Calculated properties

* Pd10MoTa [C2/m]: r²SCAN (remark: without LO-TO splitting) highest phonon wavenumber at q = 0 (without LO–TO splitting) 230 cm⁻¹
* RbCuC2 [P4/mmm]: HISS+SOC calculated min. direct gap 3.622 eV
* InPdZr [P6_3/mmc]: r2SCAN+SOC mean atomic volume 19.0 Å^3/atom
* Ga2AlBaSi [I4mm]: HSE06 mean atomic volume 22.3 Å^3/atom
* VRu3 [Pm-3m]: HSE06 (remark: doubtful: it includes the strain energy of another functional's geometry) heat of formation -0.10 eV per atom
* ordered Hg0.75Cd0.25S0.5Se0.5 [Cmm2], in the Hg3ZnS2Se2 lattice: r²SCAN (remark: without LO-TO splitting) highest phonon wavenumber at q = 0 (without LO–TO splitting) 286 cm⁻¹
* Al5GaP5As [Cm]: PET-OMat-S (machine-learned potential) heat of formation -0.57 eV per atom
* wurtzite magnesium selenide, ε_[1-100] = +2.25%, uniaxial: PET-OMat-S+D3(BJ) (machine-learned potential) lowest zone-centre optic mode frequency (negative when imaginary) 53.40 cm⁻¹
* Pt2Mo [Immm], -1.5% [100] uniaxial strain, lateral dimensions fixed: HSE06 DOS near E_F (about ±0.2 eV) 0.471 states/eV per atom, average v_F 6.699 10⁵ m/s, strain energy E_s 5.774 meV/atom, uniaxial tensile stress (negative in compression) -8.660 GPa
* Y3NO3 [R-3m]: r2SCAN+rVV10 mean atomic volume 15.6 Å^3/atom
* RbCsSbF5 [Amm2]: r²SCAN maximum phonon frequency at Γ (simulation cell) 537.6 cm⁻¹, enthalpy of mixing ΔH_mix from the Cmcm end members Rb2SbF5 and Cs2SbF5 6.005 meV/atom
* Al3PtCo2 [P4/mmm]: vdW-DF3-opt2 DOS near E_F (about ±0.2 eV) 0.338 states/eV per atom
* Al2MgF8 [C2/m]: HSE06+D3(BJ) calculated energy gap 9.30 eV
* Ni4Pt3Co [P4/mmm]: PBEsol heat of formation -0.04 eV per atom
* ordered In0.75Al0.25P0.5As0.5 [R3m]: PET-MAD-S 1.6 (machine-learned potential) mean atomic volume 25.6 Å^3/atom
* CsKTe [F-43m]: PBEsol average electron effective mass 0.31 m_e